{"formula": "clean Ru(0001)", "case": "reaction RuO4 → RuO3* + O* at a full inhibitor layer of butanoic acid (bound by nPrCOOH → C4H7O2* + ½ H2; 6.3 per nm²), less one molecule per cell,, lateral cell area: 1.57 nm²", "xc": "optB88-vdW//r2SCAN+rVV10", "remark": "not checked against measurements; the inhibitors move aside, over an unknown barrier; the top may be a constrained point on the way into the layer", "apparent activation energy relative to the separated reactants [eV]": -0.19, "shift of the transition-state energy by the inhibitor, inhibited less uninhibited surface, each at its best site [eV]": 4.37}
{"formula": "clean W(110)", "case": "reaction Hf(NMe2)4 → C8H23HfN4* + H* (by C-H scission; Hf(NMe2)4 = tetrakis(dimethylamido)hafnium) at a full inhibitor layer of acetone (bound by acetone → C3H5O* + ½ H2; 4.7 per nm²), less one molecule per cell,, lateral cell area: 1.48 nm²", "xc": "rev-vdW-DF2//r2SCAN+rVV10", "remark": "not checked against measurements", "apparent activation energy relative to the separated reactants [eV]": 0.01, "ETS − EIS, with the adsorbed state as initial state (IS) [eV]": 0.80, "shift of the transition-state energy by the inhibitor, inhibited less uninhibited surface, each at its best site [eV]": 3.05, "energy change of reaction from isolated reactants to adsorbed products [eV]": -0.53}
{"formula": "pristine (100) surface of TiN", "case": "reaction [C5HF6O2]* + Mo(CO)6 → [C5HF6O2]Mo(CO)5* + CO at a full inhibitor layer of hexafluoroacetylacetone (enol) (bound by Hhfac → C5HO2F6* + ½ H2; 2.8 per nm²), less one molecule per cell,, lateral cell area: 1.78 nm²", "xc": "r2SCAN+rVV10", "remark": "not checked against measurements; from a constrained structure, not a true saddle; its electronic state is in doubt", "apparent activation energy relative to the separated reactants [eV]": 2.17, "ETS − EIS, with the adsorbed state as initial state (IS) [eV]": 2.97}
{"formula": "non-crystalline Al2O3 with 7.2 surface OH groups per square nanometer", "case": "reaction O-[C8H11O2Si]* + MoCl5 → O-MoCl4* + [C8H11O2Si]Cl at a full inhibitor layer of trimethoxy(phenyl)silane (bound by SiPh(OMe)3 + H* → SiC8H11O2* + CH4O; 1.8 per nm²), lateral cell area: 1.11 nm²", "xc": "r2SCAN+rVV10", "remark": "not checked against measurements; an unconfirmed saddle; one patch of a glass that a learned potential made; the slab has a lower form", "apparent activation energy relative to the separated reactants [eV]": -0.05, "ETS − EIS, with the adsorbed state as initial state (IS) [eV]": 0.96}
{"formula": "amorphous SiO2 with 4.1 OH per nm²", "case": "reaction O-H* + MoO2Cl2 → O-MoO2Cl* + HCl at a full inhibitor layer of benzoic acid (bound by PhCOOH + OH* → C7H5O2* + H2O; 3.4 per nm²), less one molecule per cell,, 1.45 nm² cell", "xc": "r2SCAN+rVV10", "remark": "not checked against measurements; one patch of a glass that a learned potential made; the slab has a lower form", "apparent activation energy relative to the separated reactants [eV]": 0.04, "ETS − EIS, with the adsorbed state as initial state (IS) [eV]": 0.99, "energy change of reaction from isolated reactants to adsorbed products [eV]": -0.11, "overall reaction energy, separated reactants to separated products [eV]": 0.01}
{"formula": "hydroxyl-covered hexagonal La2O3(0001) (OH coverage 10.0 nm⁻²)", "case": "reaction [C6H6N]* + MoO2Cl2 → Cl* + [C6H6N]MoO2Cl at a full inhibitor layer of aniline (bound by aniline + OH* → C6H6N* + H2O; 3.3 per nm²), less one molecule per cell,, lateral cell area: 1.20 nm²", "xc": "r2SCAN+rVV10", "remark": "not checked against measurements; from a constrained structure, not a true saddle; the products lie above the transition state; the slab has a lower form; the surface has many forms, and lower ones may exist", "apparent activation energy relative to the separated reactants [eV]": -1.37}
{"formula": "amorphous Si3N4 surface with 4.3 NH2 nm⁻² and 4.3 NH nm⁻²", "case": "reaction [C6H12BO2]* + Ru(tmm)(CO)3 → [C6H12BO2]Ru(tmm)(CO)2* + CO (Ru(tmm)(CO)3 = tricarbonyl(trimethylenemethane)ruthenium) at a full inhibitor layer of pinacolborane (bound by HBpin + H* → BC6H12O2* + H2; 1.7 per nm²), lateral cell area: 1.16 nm²", "xc": "optB88-vdW//r2SCAN+rVV10", "remark": "not checked against measurements; its edge-sharing tetrahedra may be unusually reactive; one patch of a glass that a learned potential made; the slab has a lower form", "apparent activation energy relative to the separated reactants [eV]": 1.28, "ETS − EIS, with the adsorbed state as initial state (IS) [eV]": 2.04, "energy change of reaction from isolated reactants to adsorbed products [eV]": 0.99, "overall reaction energy, separated reactants to separated products [eV]": 1.00}
{"formula": "bare Co(0001)", "case": "reaction HfCl4 → HfCl3* + Cl* at a full inhibitor layer of trimethoxy(propyl)silane (bound by Si(nPr)(OMe)3 → SiC6H15O3* + ½ H2; 1.4 per nm²), less one molecule per cell,, 1.47 nm² cell", "xc": "optB88-vdW//r2SCAN+rVV10", "remark": "not checked against measurements; from a constrained structure, not a true saddle", "apparent activation energy relative to the separated reactants [eV]": -2.03, "ETS − EIS, with the adsorbed state as initial state (IS) [eV]": 0.16, "shift of the transition-state energy by the inhibitor, inhibited less uninhibited surface, each at its best site [eV]": -0.28}
{"formula": "bare Cu(110)", "case": "reaction Hf(NMe2)4 → C8H23HfN4* + H* (by C-H scission; Hf(NMe2)4 = tetrakis(dimethylamido)hafnium) at a full inhibitor layer of aniline (bound by aniline → C6H6N* + ½ H2; 3.7 per nm²), less one molecule per cell,, 1.08 nm² cell", "xc": "optB88-vdW//r2SCAN+rVV10", "remark": "not checked against measurements", "apparent activation energy relative to the separated reactants [eV]": -0.95, "ETS − EIS, with the adsorbed state as initial state (IS) [eV]": 0.62, "energy change of reaction from isolated reactants to adsorbed products [eV]": -0.98}
{"formula": "non-crystalline HfO2 with 6.7 surface OH groups per square nanometer", "case": "reaction O-H* + HfCpCl3 → O-HfCl3* + CpH (HfCpCl3 = trichloro(cyclopentadienyl)hafnium) at a full inhibitor layer of acetic acid (bound by AcOH + OH* → C2H3O2* + H2O; 6.7 per nm²), less one molecule per cell,, lateral cell area: 1.19 nm²", "xc": "optB88-vdW//r2SCAN+rVV10", "remark": "not checked against measurements; a lower path may exist; a surface atom is drawn up, over an unknown barrier; an unconfirmed saddle; one patch of a glass that a learned potential made; the top may be a constrained point on the way into the layer", "apparent activation energy relative to the separated reactants [eV]": 0.52, "ETS − EIS, with the adsorbed state as initial state (IS) [eV]": 1.74, "shift of the transition-state energy by the inhibitor, inhibited less uninhibited surface, each at its best site [eV]": 1.69}
{"formula": "clean Mo(110)", "case": "reaction AlCl3 → AlCl* + Cl* + Cl* at a full inhibitor layer of (dimethylamino)trimethylsilane (bound by SiMe3(NMe2) → SiC5H14N* + ½ H2; 2.0 per nm²), lateral cell area: 1.54 nm²", "xc": "r2SCAN+rVV10", "remark": "not checked against measurements; a higher saddle may lie on the way; the inhibitors move aside, over an unknown barrier", "apparent activation energy relative to the separated reactants [eV]": -2.25, "ETS − EIS, with the adsorbed state as initial state (IS) [eV]": 0.04}
{"formula": "native oxide of molybdenum, modeled as amorphous MoO3 with 4.1 OH per nm²", "case": "reaction O-H* + Ru(tmm)(CO)3 → O-Ru(CO)3(tmm·H)* (Ru(tmm)(CO)3 = tricarbonyl(trimethylenemethane)ruthenium) at a full inhibitor layer of butanethiol (bound by BuSH + OH* → C4H9S* + H2O; 4.1 per nm²), less one molecule per cell,, lateral cell area: 1.46 nm²", "xc": "optB88-vdW//r2SCAN+rVV10", "remark": "not checked against measurements; from a constrained structure, not a true saddle; one patch of a glass that a learned potential made", "apparent activation energy relative to the separated reactants [eV]": 0.72, "ETS − EIS, with the adsorbed state as initial state (IS) [eV]": 1.78, "shift of the transition-state energy by the inhibitor, inhibited less uninhibited surface, each at its best site [eV]": 0.72}
{"formula": "pristine (110) surface of NiAl", "case": "reaction MoO2Cl2 → MoO2Cl* + Cl* at a full inhibitor layer of aniline (bound by aniline → C6H6N* + ½ H2; 4.3 per nm²), lateral cell area: 0.92 nm²", "xc": "r2SCAN+rVV10", "remark": "not checked against measurements; from a constrained structure, not a true saddle; the inhibitors move aside, over an unknown barrier; the top may be a constrained point on the way into the layer", "apparent activation energy relative to the separated reactants [eV]": 0.97, "shift of the transition-state energy by the inhibitor, inhibited less uninhibited surface, each at its best site [eV]": 3.50}